Formula, Symmetry, Method, Voigt–Reuss–Hill shear modulus [GPa], Polycrystalline Young's modulus (Hill) [GPa], Poisson's ratio (Voigt–Reuss–Hill average), Longitudinal wave velocity of the polycrystalline aggregate [km/s], Polycrystalline transverse sound velocity [km/s], Debye temperature derived from elastic moduli [K]
TaNbN2, Imm2, MACE-MPA-0 (machine-learned potential), 172.7, 453.8, 0.314, 7.451, 3.878, 582.5